DFT results

| crystal | space group | case | method | remark | result |
|---|---|---|---|---|---|
| CH3CHOH* dissociation to CH3CHO* + H* at the (111) surface of iridium | - | - | harmonic transition-state theory on rev-vdW-DF2 | this method missed its lab check on barriers | log10(k_f/s⁻¹) at 200 °C 7.4; log10(k_f/s⁻¹) at 300 °C 8.4; log10(k_f/s⁻¹) at 400 °C 9.1; log10 of the reverse rate constant in s⁻¹ at 300 °C, per site at unit coverages 7.2 |
| Cu_2 cluster on the clean distorted cubic TaN(100) surface | - | without surface reaction | RPBE | the same calculation in r2SCAN+rVV10 missed its lab check; the heaped form may be barely stable, or a saddle; a soft, vacancy-free slab, unlike the real crystal | energy of the heaped or upright form less the flat-lying form 0.41 eV |
| gaseous Ru(allyl)2(CO)2 | - | name: bis(allyl)dicarbonylruthenium | ωB97M-V//ωB97X-D3(BJ) | - | Ru 4d character of the vertically ionized orbital 78 %; C 2p character of the vertically ionized orbital 11 %; O 2p character of the vertically ionized orbital 6 %; r_rms of the orbital vacated on vertical ionisation 1.5 Å |
| clean Ru(0001) surface | - | reaction HfCl4 → HfCl3* + Cl* at a full inhibitor layer of HCOOH (bound by HCOOH → CHO2* + ½ H2; 7.6 per nm²), less one molecule per cell,, 10 Pa gas pressure, 1.57 nm² cell | transition-state theory on r²SCAN+rVV10 | not checked against measurements; a lower path may exist; from a constrained structure, not a true saddle; the inhibitors move aside, over an unknown barrier; the top may be a constrained point on the way into the layer; with estimated vibrations | lg(A/s⁻¹) for the forward reaction of the adsorbed reactant, T = 250 °C 13.5; log10[k(250 °C)/s⁻¹] for the adsorbed precursor state reacting -6.4 |
| a-In–Ga–Zn–O with cation ratio In:Ga:Zn = 2:1:1 | - | O atom (bonded to 2 In, 1 Ga and 1 Zn at 2.02 to 2.22 Å), non-defective cell, melt-quench realization 4 | LAK on r²SCAN geometries | such values missed their lab check; a learned potential made the glass | C_Q(¹⁷O) -1.02 MHz |
| aqueous cleavage of the As-O bond of As(OH)2-OAs(OH)2 (a cluster model of the native oxide of a III-V compound of As) by HF | - | 3 additional explicit water molecules, 1 M etchant, direct pathway without adduct formation | LC-ωPBE-D3(BJ)/SMD//B3LYP-D4 | this method missed its lab check | relative Gibbs energy of the pre-reactive complex (25 °C, separated reactants as zero) 20.1 kJ mol⁻¹; G_rel of the TS (As–F formation + As–O scission + 4 H transfers, 25 °C, zero at isolated reactants) 74.2 kJ mol⁻¹; Gibbs free energy of the product complex relative to the separated reactants at 25 °C 11.6 kJ mol⁻¹ |
| the aqueous cleavage of the Si-O bond of Si(OSiH3)2(CH3)-OSiH3 (a cluster model of a low-k organosilicate) by water | - | 3 further explicit waters, in pure water, associative path | r²SCAN-D4/SMD//B3LYP-D4 | this method missed its lab check | Gibbs free energy of activation ΔG‡ at 25 °C for the greatest climb from the reactants or any previously reached minimum 98.5 kJ mol⁻¹; log10 k (Eyring, per bond, k in s⁻¹, 25 °C, pure water) -4.5 |
| polar orthorhombic (Pca21) HfO2 with Gd on 6.25% of the cation sites and Ta on 6.25% of the cation sites | - | 0 GPa, Hf28Gd2Ta2O64 quasirandom supercell, single configuration, single domain, 1-axis on the long axis, 3-axis on the polarization vector as defined from cubic fluorite | r²SCAN+rVV10 | - | clamped-ion e33 0.62 C/m²; e33 − e33^(0), with e33^(0) the clamped-ion term -2.11 C/m²; frozen-ion elastic constant C33 449 GPa |
| Si(100)-(2×1), with one F on each dimer atom | - | etch step (*Si)2(*SiF)SiF + CF2(g) → (*Si)2SiF-CF2-*SiF (CF2 inserting into the Si-Si dimer bond), 1.18 nm² cell | rev-vdW-DF2//r²SCAN+rVV10 | r2SCAN+rVV10 missed its lab check on barriers; a barrierless path may exist | activation energy from the adsorbed state 0.19 eV; transition state energy E_TS referenced to the free reactants -0.08 eV; backward activation energy E_a,b 2.41 eV; overall energy barrier (largest rise from any state to a later one) 0.19 eV |
| YAG (Y3Al5O12) | - | As substituting for O (As_O), using elemental reference phases for the atomic chemical potentials | HSE06 hybrid DFT | not checked against measurements | formation energy for E_F in the middle of the band gap 9.31 eV; most stable charge state with the Fermi level at midgap 1 e; formation energy in the +3 charge state with the Fermi level at the valence band maximum 0.16 eV; formation energy in the +1 charge state with the Fermi level at the valence band maximum 6.17 eV; formation energy in the 0 charge state with the Fermi level at the valence band maximum 9.82 eV; formation energy in the -1 charge state with the Fermi level at the valence band maximum 13.76 eV |
| the reaction SiFI2* → SiFI* + I* on Si-terminated tetragonal MoSi2(112) | - | - | harmonic transition-state theory on r²SCAN+rVV10//rev-vdW-DF2 | the same calculation in rev-vdW-DF2 missed its lab check on barriers | log10(k_f/s⁻¹) at 200 °C 11.9; log10(k_f/s⁻¹) at 300 °C 12.0; log10(k_f/s⁻¹) at 400 °C 12.1; log10 of the reverse rate constant in s⁻¹ at 300 °C, per site at unit coverages 8.8 |
| rock-salt MgO with 2 Ca for Mg in 16 formula units | - | one quasi-random cell, stress-free, space group Fmmm | r²SCAN+rVV10 | not checked against measurements | normalized projection of the VBM onto O atoms 0.98; O character of the CBM 0.45; Mg character of the CBM 0.44; Ca character of the CBM 0.11 |
| amorphous In-Ga-Zn oxide (In:Ga:Zn = 1:1:2) | - | O atom (bonded to 1 In and 2 Zn; 2.15 Å from the defect) at an O vacancy (charge +2; the missing O was bonded to 2 In and 2 Zn; nearest metals In at 2.0 Å, Zn at 2.4 Å, In at 2.5 Å, Zn at 3.2 Å and Zn at 3.3 Å) | r2SCAN meta-GGA | not checked against measurements; a learned potential made the glass; includes a lasting rearrangement of the glass; without the cell's charged background, about 0.2 eV higher per unit of positive charge; with the core hole its sign may differ | O 1s binding energy shift without final-state effects, relative to the O average in the defect-free film 0.38 eV; initial-state O 1s core-level binding energy shift relative to the same atom in the defect-free structure 0.59 eV |
| BN | F-43m | Ta substituting for B (Ta_B), q = +2, no scattering by free electrons or holes | r²SCAN + T-matrix and Boltzmann transport | this method missed its lab check on dopants that give free carriers; the defect's scattering is probably a little low | defect density threshold for 10% suppression of κ_ph at T = 300 K 2.3e+18 cm^-3; defect density threshold for 50% suppression of κ_ph at T = 300 K 3.4e+19 cm^-3 |
| gas-phase reaction between WBr5 and atomic H yielding WBr4 and HBr by abstraction | - | - | collision theory for hard spheres 5 Å across | not checked against measurements; no saddle was found, and the real rate may be far lower | log10 of an upper limit on the rate constant (cm³ molecule⁻¹ s⁻¹) at 100 °C in the high-pressure limit -8.7; log10 of an upper limit on the rate constant (cm³ molecule⁻¹ s⁻¹) at 200 °C in the high-pressure limit -8.6; log10 of an upper limit on the rate constant (cm³ molecule⁻¹ s⁻¹) at 300 °C in the high-pressure limit -8.6; log10 of an upper limit on the rate constant (cm³ molecule⁻¹ s⁻¹) at 400 °C in the high-pressure limit -8.5 |
| β-Si3N4 | P63/m | interstitial N (N_i), N↑ − N↓ equivalent to 1 μB at q = -2 and 0 μB at q = -3, higher-lying local minimum at q = -2 | HISS | one charge is never the lowest (negative U); an unsure charge correction | mass-weighted atomic displacement between the relaxed -2 and -3 charge states 1.34 amu^½ Å; maximum displacement of any atom between the q = -2 and q = -3 geometries 0.13 Å |
| amorphous In-Ga oxide (In:Ga = 3:1) | - | O atom (bonded to 4 In; 3.76 Å from the defect) at interstitial H (charge -1; as H on metal; nearest metals In at 1.7 Å, Ga at 2.3 Å, In at 3.0 Å, Ga at 3.2 Å and Ga at 3.2 Å) | r2SCAN meta-GGA | not checked against measurements; a learned potential made the glass; the structure isn't a minimum in HSE06; usually not the lowest form at this charge; includes a lasting rearrangement of the glass; without the cell's charged background, about 0.2 eV higher per unit of positive charge; with the core hole its sign may differ | O 1s binding energy shift without final-state effects, relative to the O average in the defect-free film 0.21 eV; initial-state O 1s core-level binding energy shift relative to the same atom in the defect-free structure 0.11 eV |
| Cl⁻ + NbCl3(NCO) dissociation channel of isolated NbCl4(NCO)⁻ | - | - | ωB97M-V//ωB97X-D3(BJ) | not checked against measurements | ΔE_diss(0 K) 2.66 eV |
| formation of the RhF(OH)⁺/F⁻ ion pair in electron collisions with free RhF2(OH) molecules | - | - | CCSD(T)//ωB97X-D3(BJ) | not checked against measurements | thermochemical reaction threshold ΔE(0 K) 9.63 eV |
| SiMe3(NMe2) adsorbed on amorphous HfO2 with 6.7 F per nm² | - | 0.84 intact molecules per nm² | RPBE-D3//r²SCAN+rVV10 | not checked against measurements; one small patch, and a learned potential made the glass; the surface is metastable, as it has a lower form | energy of adsorption, negative when adsorption is favorable -1.43 eV |
| gas-phase reaction Ni(dmap)2 + H → Ni(CH3N(CH3)CH2CH(CH2)O)(dmap) + H2 | - | dmap: 1-dimethylamino-2-propoxide | PBE0-D3(BJ)//ωB97X-D3(BJ) | the same calculation in ωB97M-V missed its lab check on transition metals' reaction enthalpies | ΔH_r(T = 298 K) -1.9 kJ mol⁻¹ |
| zinc-blende BP | - | Y substituting for B (Y_B), using elemental reference phases for the atomic chemical potentials | HSE06 hybrid DFT | a hybrid suits this metal reservoir poorly; not checked against measurements | formation energy for E_F in the middle of the band gap 5.13 eV; most stable charge state with the Fermi level at midgap 0.00 e; formation energy in the +1 charge state with the Fermi level at the valence band maximum 4.29 eV; formation energy in the 0 charge state with the Fermi level at the valence band maximum 5.13 eV |
| CuAl2 | I4/mcm | one B atom captured by the Cu monovacancy, B coordinated by 2 Cu and 8 Al, vacancy formation energy included, B from B2H6 releasing H2, removed Cu referenced to elemental Cu | PBEsol on rescaled r²SCAN geometries | not checked against measurements | dissolution energy neglecting zero-point vibrations 1.64 eV; solution energy E_sol with r²SCAN ZPE 1.26 eV |
| InGaZnO4 (amorphous, low density, 4.75 g/cm³) | - | metal with the most spin at an O vacancy (charge +1) | LAK on r²SCAN geometries | not checked against measurements; a learned potential made the glass; the isotropic part lacks core polarization; such forms are almost never the stable ones; some sites may ionize in a larger cell | isotropic ¹¹⁵In hyperfine coupling (mean over 20 sites where that is In) 3281 MHz; minimum isotropic ¹¹⁵In hyperfine coupling constant among 20 sites where that atom is In 1400 MHz; ¹¹⁵In isotropic hyperfine constant A_iso (highest of the 20 sites at which that atom is In) 6823 MHz; scatter (1σ) of the isotropic ¹¹⁵In hyperfine coupling (over 20 sites where that is In) 1494 MHz; isotropic ¹¹⁵In hyperfine coupling (mean over the 6 sites where it's bonded to 3 O) 4167 MHz; isotropic ¹¹⁵In hyperfine coupling (mean over the 12 sites where it's bonded to 4 O) 2819 MHz |
| alpha-quartz SiO2 | P3221 | C on Si's site next to Ga on Si's site, charge 0, C1 symmetry, local vibrational mode: the 2nd highest of 2 | PBEsol at r²SCAN's lattice | its lab check passed, but had no case like this | harmonic vibrational frequency 1375 cm^-1 |
| AbbA-BccB-CaaC-stacked 3-layer GaSe | - | stacking written from the bottom layer up, anion sites capitalized | r²SCAN+rVV10 | not checked against measurements | V_2 − V_1 (mean electrostatic potential at each layer's atoms, layers numbered from the bottom) -11.0 mV; areal density of electrons transferred upward from layer 1 to layer 2 0.60 ×10¹² cm⁻²; V_3 − V_2 (mean electrostatic potential at each layer's atoms, layers numbered from the bottom) -24.4 mV; areal density of electrons transferred upward from layer 2 to layer 3 0.70 ×10¹² cm⁻² |
| the gas-phase abstraction SiHCl3 + CF3 → SiCl3 + CHF3 | - | - | ωB97X-D3(BJ) | - | ΔS_rxn at 298 K and 1 bar 0.7 J/(mol K); ZPE correction to ΔH_rxn 10.4 kJ mol⁻¹ |
| amorphous Si2N2O with 1.7 NH2, 3.4 OH and 3.4 NH per nm² | - | band of the N-H stretch of hydrogen-bonded NH bonded to two Si (mixed with the O-H stretch of hydrogen-bonded OH bonded to Si; the higher in wavenumber of 2 such; one mode per cell), 1.2 nm² cell | rev-vdW-DF2 | one small patch, and a learned potential made the glass | avg. bond length (stretching bonds) 1.018 Å |
| amorphous In-Zn oxide (In:Zn = 1:3) | - | Zn atom (bonded to 4 O; 3.19 Å from the defect) at interstitial H (charge +1; as a hydroxyl; nearest metals Zn at 2.3 Å, In at 2.7 Å, Zn at 2.7 Å, Zn at 2.8 Å and In at 2.8 Å) | LAK on r²SCAN geometries | such values missed their lab check; a learned potential made the glass | C_Q(⁶⁷Zn) 35.8 MHz |
| gas-phase reaction MgCp(NHtBu) → MgCp + NHtBu | - | - | CCSD(T)//PBE0-D3(BJ) | not checked against measurements | DH_298 (bond dissociation enthalpy) 327.3 kJ mol⁻¹ |
| a-In–Ga–Zn–O with cation ratio In:Ga:Zn = 4:1:1 | - | In atom (bonded to 6 O at 2.07 to 2.30 Å), non-defective cell, melt-quench realization 4 | r2SCAN meta-GGA | such values missed their lab check, which had only other elements; a learned potential made the glass | ¹¹⁵In quadrupolar coupling constant C_Q 159 MHz; asymmetry parameter η of the electric field gradient tensor 0.74 |
| hafnon (HfSiO4) | - | vacancy-F pair (Vac_O–F_O), charge -2, Cs symmetry, atom: the defect's F, with 2 Hf, 1 O and 1 Si as neighbours | r2SCAN meta-GGA | - | on-site force constant along the stiffest axis (all other atoms fixed) 13.5 eV/Å²; on-site force constant along the intermediate principal axis (all other atoms fixed) 8.38 eV/Å²; minimum principal value of the onsite force-constant tensor Φ_ii (all other atoms clamped) 2.41 eV/Å² |